Computed values

With DFT (r2SCAN), we obtain for ordered MoSi₀.₅Ge₀.₅ (space group Cmmm, no. 65) a cell volume per atom of 14.8 Å³ per atom.
Calculations on VHf₃C₄ (space group Pmmm, no. 47) with PET-OMat-S (machine-learned potential) yield a cell volume per atom of 11.7 Å³ per atom.
Calculations on Sm2Rh6BC (space group Fm-3m) with DFT (r2SCAN) (remark: doubtful: the cell isn't fully relaxed) yield a cell volume per atom of 14.9 Å³ per atom.
Calculations on AlSiO₃ (space group P3̄1m, no. 162) with MS-B86bl yield a cell volume per atom of 11.0 Å³ per atom.
Calculations on ZrSi₂CGe₂ (space group Imm2, no. 44) (-3% biaxial strain parallel to (100)) with PET-OMat-S (machine-learned potential) yield a cell volume per atom of 18.6 Å³ per atom.
Calculations on BaSrSn2N4 (space group I-4) (+0.5% uniaxial strain along [110]) with vdW-DF-cx yield a cell volume per atom of 17.9 Å³ per atom.
Calculations on MoZrHf₂Si₂ (space group Fmm2, no. 42) with PET-OMAD-S (machine-learned potential) yield a cell volume per atom of 17.2 Å³ per atom.
Calculations on Cu₄IrTi (space group F4̄3m, no. 216) with PET-MAD-S 1.6 (machine-learned potential) yield a cell volume per atom of 12.5 Å³ per atom.
With PET-OMat-S (machine-learned potential), we obtain for ZnGaHf (space group Imma, no. 74) a cell volume per atom of 16.7 Å³ per atom.
Calculations on WZrS₄ (space group P6̄m2, no. 187) with GFN1-xTB (tight binding) (remark: doubtful: it relaxed to a cell whose proportions differ from the given one's by over 8%) yield a cell volume per atom of 19.0 Å³ per atom.
Calculations on Ga₂B₂AsBi₃ (space group C2, no. 5) with r2SCAN+SOC yield a cell volume per atom of 23.6 Å³ per atom.
With hybrid DFT (HSE06), we obtain for Hg₃BeS₄ (space group I4̄2m, no. 121) (-1% biaxial strain parallel to (001)) a cell volume per atom of 22.2 Å³ per atom.